Computed values

With r²SCAN on HSE06 geometries, we obtain for the germanium-oxygen pair (Ge$_{Zr}$–O$_{i}$) in m-ZrO$_2$ (charge +1, spin 1/2, about C1 symmetry, nucleus: Zr with 8 O at 2.05 to 2.84 Å, 2.84 Å from the atom with the most spin) an e²qQ/h (⁹¹Zr) of -60.4 MHz and an atomic spin population (Voronoi partitioning) of -0.004 electrons.